Simulation summary

Crystal & Space group & System & Functional & Remark & Result \\
\hline
amorphous indium zinc oxide with an atomic In:Zn ratio of 1:1 & - & O atom (bonded to 2 In and 2 Zn; 2.78 Å from the defect) at interstitial H (charge +1; as a hydroxyl; nearest metals Zn at 2.3 Å, Zn at 2.5 Å, In at 2.7 Å, Zn at 2.7 Å and In at 2.9 Å) & LAK on r2SCAN geometries & such values missed their lab check; a learned potential made the glass; includes a lasting rearrangement of the glass & ¹⁷O quadrupolar coupling constant C_Q -1.44 MHz \\
gas-phase dissociation GeCl2(NCMe)⁺ → GeCl2⁺ + MeCN & - & NCMe: acetonitrile & ωB97M-V//ωB97X-D3(BJ) & not checked against measurements & dissociation energy at 0 K 2.18 eV \\
O guest atom in an interstitial hole of the asymmetric 70° (10 $\bar{6}$ $\bar{4}$ 1)/(8 $\bar{6}$ $\bar{2}$ $\bar{9}$) grain boundary of A3 (hcp) Ru & - & MLIP stability rank 3/137 (rank 1 most stable), solute coverage 0.99 atoms/nm² & DFT-r2SCAN & not checked against measurements & segregation energy E$_{seg}$, referenced to the lowest-energy site in bulk Ru (negative means segregation is favorable) -2.45 eV \\
(31$\bar{4}$0)-plane 180° domain wall of wz-AlN & - & IDB* structure, kink-kink separation 3.5 cells, kink-mediated wall motion using the existing kinks, ε$_{biax}$ = -1% (⊥ polar axis) & r2SCAN+rVV10 & this method missed its lab check & interfacial expansion normal to the DW 3 pm \\
surface decomposition of AlH$_3$I* to AlH$_3$* + I* on the Al termination of θ-CuAl$_2$(001) & - & - & optB88-vdW//rev-vdW-DF2 & this method puts whole depositions too far uphill & ΔE$_{rxn}$ (species adsorbed separately) 0.10 eV \\
2H-WSe2 (P63/mmc) with As on 1% of the Se sites (3.2×10²⁰ cm⁻³) & - & bulk layered crystal, periodic array of neutral dopants, at the undoped r2SCAN+rVV10 lattice, no spin-orbit coupling & r2SCAN on r2SCAN+rVV10 geometries & not checked against measurements; the sampled k-points may miss some valleys & distance of E$_F$ below the VB edge (undoped host, equal number of holes, jellium countercharge) 0.199 eV \\
TiCpCl3 adsorbed on Si-terminated TiSi(210) (axes b < c < a) & - & - & r2SCAN+rVV10//rev-vdW-DF2 & the same calculation in rev-vdW-DF2 missed its lab check & ΔE$_{ads}$ (negative for stable adsorption) -2.08 eV; formation energy (reference phases: Ti(s), CH$_4$(g), HCl(g), H$_2$(g)) -0.52 eV \\
monoclinic hafnia & #14 & C$_{\mathrm{i}}$, charge +4, atom: O with 1 C at 1.39 Å and 3 Hf at 2.22 to 2.81 Å, 1.4 Å from the defect & r2SCAN ΔSCF & such values missed their lab check & ΔE$_B$(O 1s) relative to the same site in the perfect lattice 3.02 eV; O 1s XPS chemical shift vs. the mean of all oxygen sites in the defect-free crystal 2.77 eV; initial-state O 1s binding-energy shift with respect to the corresponding site in the pristine crystal 2.55 eV; final-state contribution to the O 1s core-level shift relative to the same site in the perfect crystal 0.47 eV \\
diamond cubic silicon & #227 & Se$_{\mathrm{Si}}$, charge state +2, free-carrier scattering neglected, defect concentration 1 × 10²⁰ cm⁻³, T = 300 K, RTA & HSE06 (partly with r2SCAN force constants) + T-matrix and Boltzmann transport & the same calculation in r2SCAN missed its lab check on dopants that give free carriers; from a small supercell, whose images affect the defect strongly & phonon frequency f_50 at 50% of the accumulated κ$_{ph}$ 1.5 THz; phonon mean free path (MFP) at which cumulative κ reaches 50% of the total 1700 nm \\
aqueous Si–N cleavage in a silicon nitride cluster model (ring Si(NH$_2$)$_2$NH(SiH$_2$NH), site Si(NH$_2$)$_2$-NH, etchant HF) & - & 3 extra explicit H2O, [etchant] = 1 M, associative pathway & ωB97M-V/SMD//B3LYP-D4 & this method missed its lab check & ΔG of the reactant complex vs. separated reactants (25 °C) 4.5 kJ mol⁻¹; Gibbs free energy of the first transition state (Si-F bond formation) relative to the separated reactants at 25 °C 10.9 kJ mol⁻¹; free energy of intermediate 1 (adduct) at 25 °C with respect to the separated reactants -44.7 kJ mol⁻¹; ΔG‡(TS2, H transfer) measured from the separated reactants at 25 °C -23.9 kJ mol⁻¹; Gibbs free energy of the second intermediate (adduct) relative to the separated reactants at 25 °C -32.1 kJ mol⁻¹; ΔG(isolated reactants → TS3) at 25 °C with Si-N bond breaking and H transfer in TS3 -29.8 kJ mol⁻¹ \\
the reaction Mo(NO)* → Mo* + NO* on Mo(110) & - & - & RPBE//rev-vdW-DF2 & a ligand is bound by another atom than usual & intrinsic activation energy of the surface step, from the adsorbed reactant 0.51 eV \\
single Al atom on freestanding graphene containing a C monovacancy at 4% biaxial tension & - & - & r2SCAN+rVV10 & not checked against measurements; leaving the opening costs more & ΔE‡ for passage through the sheet, relative to the landing site 0.04 eV \\